First-principles data

Q: What does r²SCAN give for Zn$_{2}$CdMgO$_{4}$ (R3m)?
A: The calculated bandgap energy is 0.87 eV.